Computed values

DFT-PBEsol run on O3Sc2 (space group R3m) finished: directionally averaged hole effective mass (harmonic mean) = 0.954 mₑ
DFT (LDA) run on LiTlF4 (space group R-3m) finished: directionally averaged hole effective mass (harmonic mean) = 4.270 mₑ
DFT-PBEsol run on GeO4Zr (space group Cmmm) finished: directionally averaged hole effective mass (harmonic mean) = 1.681 mₑ, polycrystalline shear modulus in the Voigt-Reuss-Hill approximation = 107.0 GPa, VRH Young's modulus = 275.9 GPa, VRH Poisson's ratio = 0.289, polycrystalline P-wave velocity = 7.977 km s⁻¹
DFT-PBEsol run on O7Si2Y2 (space group Fd-3m), at 6 GPa finished: directionally averaged hole effective mass (harmonic mean) = 1.433 mₑ